Calculated properties

[r2SCAN+rVV10] Pb3STe2 in P-3m1, #164: average volume per atom = 31.3 Å3/atom